Simulation summary

Compound, Functional, Remark, Result
"F in fcc Rh: grain-boundary diffusion, Σ9 (114)[1-10] symmetric tilt", RPBE, the same calculation in r2SCAN missed its lab check, "activation energy Q for diffusion parallel to [1-10], incl. any defect formation 1.02 eV; activation energy Q for diffusion parallel to [22-1], incl. any defect formation 2.07 eV; change in diffusion activation energy from bulk to boundary (direction of lowest activation energy) -1.31 eV; ΔQ + E_seg for the direction of lowest activation energy, with ΔQ = Q_gb − Q_bulk -2.07 eV"
Si diffusion along the bcc-Mo Σ13 (510)[001] symmetrical tilt grain boundary, r²SCAN, this method missed its lab check; may depend on the cell's width, "activation energy Q for diffusion parallel to [1-50], incl. any defect formation 4.40 eV; change in diffusion activation energy from bulk to boundary (direction of lowest activation energy) -1.66 eV; ΔQ + E_seg for the direction of lowest activation energy, with ΔQ = Q_gb − Q_bulk -2.72 eV"